Simulation summary

amorphous indium gallium oxide with an atomic In:Ga ratio of 1:1, O atom (bonded to 2 In and 1 Ga; 3.71 Å from the defect) at interstitial H (charge -1; as a hydroxyl; nearest metals Ga at 2.6 Å, In at 2.6 Å, In at 2.6 Å, Ga at 3.1 Å and In at 3.2 Å); LAK on r²SCAN geometries (remark: such values missed their lab check; a learned potential made the glass; it may ionize in a larger cell; metals trap two of the electrons, and in HSE06 such forms are almost never as stable as charge +1; includes a lasting rearrangement of the glass); NQCC C_Q for ¹⁷O 5.54 MHz
oxidative attack by peroxyacetic acid on the Si–H bond of SiH(OH)$_2$-H in aqueous medium, 3 further explicit waters, etchant at 1 mol/L, multistep oxidation; ωB97M-V/SMD//B3LYP-D4 (remark: this method missed its lab check); ΔE$_{el}$(separated reactants → reactant complex) -42.9 kJ/mol; electronic energy of the first saddle point (Si–O bond making with 3 H transfers) relative to the separated-reactant asymptote 24.8 kJ/mol; electronic energy of INT1 (adduct) relative to the isolated reactants -19.3 kJ/mol; second-step (2 H transfers) transition-state electronic energy relative to the reactants at infinite separation 3.4 kJ/mol; ΔE$_{elec}$ of INT2 (adduct) vs. separated reactants -3.2 kJ/mol; electronic energy of the third transition state relative to the separated reactants (H-O forms, Si-H breaks and O-O breaks) 40.4 kJ/mol
aqueous-phase oxidation of SiF$_2$-Si at its Si-Si bond (edge site, H-passivated Si10 cluster, (100) model) by H$_2$O$_2$ with F⁻, 3 further explicit waters, etchant at 1 mol/L, its parts already together, multistep oxidation; ωB97M-V/C-PCM//B3LYP-D4 (remark: this method missed its lab check); ΔG of the reactant complex vs. separated reactants (25 °C) 11.9 kJ/mol; Gibbs free energy of the first transition state (Si-F bond formation) relative to the separated reactants at 25 °C 13.2 kJ/mol; Gibbs energy of the addition intermediate at 25 °C measured from the isolated reactants -13.3 kJ/mol; Gibbs energy of the second transition state relative to the separated reactants (2 Si-O bonds form, Si-Si breaks, O-O breaks and 3 H transfers, 25 °C) 48.4 kJ/mol; relative Gibbs energy of the post-reaction complex (25 °C, separated reactants as zero) -538.3 kJ/mol
α-cristobalite SiO2(101) with 4.9 F per nm², recoil ejection of F from the surface, kick 50° from the outward normal at a random open azimuth to the F atom, which has 1 F-Si bond to the surface and is outermost, 1.63 nm² cell at 0 K; RPBE on r²SCAN geometries (remark: not checked against measurements); energy required to fully detach neutral F without re-optimisation of any atomic positions 6.74 eV
SiH$_2$Cl$_2$* scission to SiHCl$_2$* + H* on Si-terminated RhSi (011) (MnP structure type, axis convention b < a < c) precovered by 8.8 Cl nm⁻², 1.58 nm² cell; rev-vdW-DF2 (remark: not checked against measurements; the layer rearranges into a higher form than its reference, and a lower one may exist; an adsorbed state may be short-lived); reaction energy E$_{rxn}$, non-interacting separate adsorbates -0.41 eV
adsorbate-free Si(111)-2×2 surface with adatoms, band of the Si-Si stretch of SiH bonded to two Cl and Si (mixed with the symmetric Si-Cl stretch of Cl bonded to Si; motion of the slab's own bonds; one mode per cell) at the reacting site after the step SiH2Cl2(g) → SiHCl2* + H* (at an adatom and the nearest rest atom (bare Si and bare Si)), 1.5 nm² cell; PBEsol (remark: the product may have lower forms; less sure, as it couples to atoms that were held); vibrational frequency in the harmonic approximation 436 cm⁻¹
V_O+F near the interface of the HfO$_2$/SiO$_2$/Si(001) stack (model 2), 0.0 Å into the Si from interface 1, the upper (001) face of Si against SiO2; HSE06 (remark: one site in one model; this method missed its lab check); E(+1/-1) − E$_V$, with E$_V$ of Si 0.82 eV
cubic BN, Mn at the B position, charge +1, spin 1/2, about D2d symmetry, nucleus: B with 4 N at 1.56 to 1.57 Å, 3.62 Å from the atom with the most spin, mean of 4 alike; DD-PBE0 on HSE06 geometries; isotropic hyperfine parameter a for ¹¹B 0.14 MHz; b(¹¹B) (A∥ = a + 2b) 0.58 MHz; ¹¹B quadrupolar coupling constant C$_Q$ -0.12 MHz; net unpaired spin inside the atomic Voronoi polyhedron 0.000 electrons
loss of one Cl atom from adsorbed MoCl$_4$ to the Mo(321) surface, leaving MoCl$_3$* and Cl*, at a CO precoverage of 7.2 per nm², 1.11 nm² cell; r²SCAN+rVV10//rev-vdW-DF2 (remark: the same calculation in rev-vdW-DF2 missed its lab check on clean surfaces' barriers; the layer rearranges into a higher form than its reference, and a lower one may exist; only an estimate, as no saddle converged; further bonds break past the saddle); barrier height from the adsorbed reactant to the transition state 0.79 eV; transition-state energy referenced to the vapor-phase reactant -3.01 eV; coverage-induced shift of the transition-state energy from its clean-surface value, both relative to the gas phase 3.15 eV
gaseous W(CO)5(PMe3), name: pentacarbonyl(trimethylphosphine)tungsten; ωB97M-V//ωB97X-D3(BJ) (remark: not checked against measurements); vertical IP 7.38 eV
perovskite-type BaTiO$_3$ in which lanthanum replaces 1 of the barium atoms and aluminum replaces 1 of the titanium atoms in 8 formula units, one quasi-random cell, stress-free, space group R3m; r²SCAN+rVV10 (remark: not checked against measurements); avg. bond distance for Ba 2.815 Å; shortest Ba bond length 2.751 Å; effective co-ordination number of barium 11.9; largest deviation of Ba from its ideal lattice site 0.07 Å; avg. bond distance for La 2.701 Å; shortest La bond length 2.567 Å
amorphous Ga-Zn oxide (Ga:Zn = 1:2), O atom (neighbours Ga at 1.87 Å (which has 4 O), Zn at 1.95 Å (4 O), Zn at 2.01 Å (4 O), Zn at 2.05 Å (4 O)), defect-free, quenched sample 1, 1 eV broadening, energy scale calibrated to ZnO's measured peak; r²SCAN with half a core hole (remark: such values missed their lab check; a learned potential made the glass); onset energy of the oxygen K-edge NEXAFS spectrum at the 0.25 Mb level 532.86 eV; centre of gravity of the oxygen K-edge X-ray absorption spectrum over 528–548 eV 539.01 eV; position of the 1st of 2 absorption peaks at the O K edge 538.2 eV; energy position of oxygen K-edge XANES peak 2 of 2 541.8 eV
amorphous In-Ga-Zn oxide (In:Ga:Zn = 5:1:6), In atom (bonded to 5 O; 2.46 Å from the defect) at interstitial H (charge +1; as a hydroxyl; nearest metals Zn at 2.2 Å, In at 2.5 Å, Zn at 2.5 Å, In at 2.5 Å and In at 2.6 Å); LAK on r²SCAN geometries (remark: such values missed their lab check, which had only other elements; a learned potential made the glass); QCC C_Q for In-115 -160 MHz
cassiterite (SnO$_2$), Cd at the Sn position, net spin 1 μB at charge -1 and 0 μB at charge -2; HISS + one-dimensional multiphonon theory with HSE06 coupling (remark: the carrier changes its orbital on the way; such values missed their lab check badly, and real capture can be far faster); direct nonradiative multiphonon electron capture cross section at T = 300 K, initial charge state -1 3.6e-18 cm²
wurtzite AlN (P63mc), Sb on N's site, charge +1, spin 1/2, about C3v symmetry, nucleus: Al with 4 N at 1.85 to 1.95 Å and 1 Al at 2.61 Å, 4.73 Å from the atom with the most spin, mean of 3 alike; HSE06 (remark: the sign means little, as η is near 1); ²⁷Al C$_Q$ -7.28 MHz; quadrupole asymmetry parameter 0.97
initially bare Al(111), then modified (added H: 7.3 per nm²), recoil ejection of AlH from the surface, kick along the outward normal to the group AlH as a whole, which has 2 Al-Al and 3 Al-H bonds to the surface and whose Al lies 1.58 Å below the highest atom, 0.83 nm² cell at 0 K, one trajectory after a recoil of 3.967 eV, the departing fragment being the kicked atoms with any ligands that hung on them, less any that have broken away; r²SCAN molecular dynamics (remark: the fragment may still share charge with the slab where its flight was stopped); peak binding force on the escaping fragment 2.99 eV/Å; elevation gain of the outgoing fragment where the pull-back force peaks 1.08 Å
a-InGaZnO (In:Ga:Zn = 2:1:3), O atom (neighbours Zn at 1.93 Å (which has 4 O), Zn at 2.01 Å (3 O), Ga at 2.02 Å (4 O), Zn at 2.02 Å (4 O); 2.64 Å from the defect) at an O vacancy (charge 0; the missing O was bonded to 2 In, 1 Ga and 1 Zn; nearest metals In at 1.7 Å, Zn at 1.9 Å, Ga at 2.1 Å, In at 2.7 Å and Zn at 3.7 Å); r²SCAN with half a core hole (remark: such values missed their lab check; a learned potential made the glass); oxygen K-edge absorption threshold shift ΔE relative to the same atom in the absence of the defect -0.75 eV; O K-edge XAS spectral centroid relative to that of the same atom in the absence of the defect -0.08 eV
SiH$_2$Cl on CoSi$_2$(111), Si termination, precovered with 3.4 (EtCp) per nm², 1.49 nm² cell; rev-vdW-DF2 (remark: the layer has a lower arrangement that the search missed); minimum adsorbate–surface Si–Co distance 2.30 Å; shortest Si_ads–Si_surf distance 2.57 Å; maximum Si–H bond distance in the adsorbate 1.51 Å; length of the Si–Cl bond in the adsorbed state 2.18 Å
Sc- and P-codoped o-Hf$_{0.5}$Zr$_{0.5}$O$_2$ (Pca2₁), Sc at 6.25% and P at 6.25% of the cation sublattice, stress-free, one quasi-random Hf14Zr14Sc2P2O64 cell, single domain, axis 1 the long one and 3 along the polarization as counted from fluorite; PBEsol (remark: not checked against measurements; linear only in small strains); elastic stiffness coefficient c11 (Voigt notation) 328 GPa; elastic stiffness coefficient c22 (Voigt notation) 335 GPa; elastic stiffness coefficient c33 (Voigt notation) 331 GPa; elastic stiffness coefficient c23 (Voigt notation) 130 GPa; elastic stiffness coefficient c13 (Voigt notation) 108 GPa; elastic stiffness coefficient c12 (Voigt notation) 135 GPa
Aurivillius-phase SrBi2Ta2O9 (Cmc21), interstitial Mn; r²SCAN with HSE06 band edges (remark: a lower state may be missing; a further charge may be stable); lowest stable charge state q 0.00 e
monoclinic HfO2 (P21/c), Ca on Hf's site next to S on O's site, charge -1, spin 1/2, on the O site with 3 Hf at a mean 2.08 Å, about C1 symmetry, nucleus: O with 2 Hf at 1.97 to 2.03 Å and 1 Ca at 2.22 Å, 3.11 Å from the atom with the most spin; HSE06 (remark: this charge is never the stable one); l = 1 component of the spin population in the atom's PAW sphere 0.013 electrons
4H-SiC (P63mc), Ga on Si's site next to a vacancy of C, 4H polytype, charge 0, spin 1/2, on the hexagonal site of Si and the quasi-cubic site of C, about Cs symmetry, nucleus: C with 4 Si at 1.87 to 1.89 Å, 1.87 Å from the atom with the most spin, mean of 2 alike; r²SCAN on HSE06 geometries (remark: in a test radical the isotropic part was over 25% off the all-electron value); ¹³C Fermi contact term a 30.4 MHz; dipolar ¹³C hyperfine coupling constant T (A∥ = a$_{iso}$ + 2T) 3.50 MHz
180° domain wall on the (010) plane of Pca2_1 ZrO$_2$, with the tetragonal pattern reversed and the polar layers in register, which is locally Pbca, at +2% biaxial strain across the polar axis; LDA on r²SCAN+rVV10 geometries (remark: not checked against measurements); domain wall formation energy (DWE) 4.1 mJ/m²
gas-phase protolysis Ru(C2H5)Cp(CO)2 + H2O2 → Ru(OOH)Cp(CO)2 + C2H6; ωB97X-D3(BJ); entropy of the singlet transition state for step 1 of 2 relative to the separated reactants at 298 K and 1 bar -159.4 J/(mol K); zero-point part of the activation enthalpy with respect to the separated reactants in step 1 of the 2-step singlet mechanism -10.1 kJ/mol
argutite (GeO$_2$), N at the O position, net spin 0 μB at charge +3 and 1 μB at charge +2; DD-r²SCAN (remark: it has rearranged away from the named sites; one charge is never the lowest (negative U); the same atoms are lower as another defect; a lower electronic state was found; one vibration describes it poorly; from an extrapolated curve; such values missed their lab check); electron–phonon coupling strength (Huang–Rhys factor) in charge state +2, from the geometry of charge state +3 120
surface reaction SiH$_3$CH$_3$(a) → CH$_3$(a) + SiH$_3$(a) on Si-terminated TaSi$_2$(10$\bar{1}$2) with Br preadsorbed at 7.9 atoms nm⁻², 1.53 nm² cell; rev-vdW-DF2 (remark: this method missed its lab check on clean surfaces' barriers; the layer has a lower arrangement that the search missed; the surface itself rearranges; the layer rearranges into a higher form than its reference, and a lower one may exist; may include a further rebuilding of the surface; the clean surface's value is doubtful); coverage-induced shift of the transition-state energy from its clean-surface value, both relative to the gas phase 3.27 eV
gas-phase dissociation IrCp(vtms)⁻ (rearranged) → Ir(vtms)⁻ + Cp, vtms: vinyltrimethylsilane; ωB97M-V//ωB97X-D3(BJ) (remark: not checked against measurements); energy of dissociation at 0 K 4.40 eV
a single Pd adatom at a B step (with a triangular microfacet) of Pd(111); PBEsol (remark: the same calculation in r2SCAN+rVV10 missed its lab check on metal adatoms; the program warned about an electronic state); adatom adsorption energy at the lower step edge, referenced to the isolated atom (negative if bound) -4.036 eV
a-InGaZnO (In:Ga:Zn = 3:1:2), Zn atom (bonded to 4 O; 2.97 Å from the defect) at an O vacancy (charge 0; the missing O was bonded to 3 In and 1 Ga; nearest metals In at 1.5 Å, Ga at 1.8 Å, In at 2.3 Å, In at 2.4 Å and Zn at 3.0 Å); HSE06 on r²SCAN geometries (remark: such values missed their lab check; a learned potential made the glass; it may ionize in a larger cell); ⁶⁷Zn quadrupole coupling constant (C_Q) 27.1 MHz
fluorinated bixbyite Y$_2$O$_3$(111) slab with 3.1 F_bridge per nm² plus 0.5 adsorbed HF per nm², 1.94 nm² cell; r²SCAN+rVV10; n$_{bb}$,broken per simulation cell 0
Ga vacancy near the GaN(0001)/Al$_2$SiO$_5$ interface, 3.5 Å into the GaN from interface 1, the Ga face, (0001), of GaN against Al2SiO5, at a site bonded to 4 N; HSE06 (remark: one site in one model; a metastable level; this method missed its lab check); defect level (-1/-2) above E$_V$ of a-Al$_2$SiO$_5$ 2.65 eV; separation between the amorphous Al$_2$SiO$_5$ conduction-band edge and the -1/-2 trap level, E$_C$ − E$_t$ 3.06 eV
CaF2 (Fm-3m), La on Ca's site, net spin 0 μB at charge -1 and 1 μB at charge -2; HISS (remark: a lower electronic state was found; such values missed their lab check); optical ionization energy (vertical) for electron detrapping from charge -2 1.43 eV; vertical transition energy for radiative hole capture, initial charge state -2 9.17 eV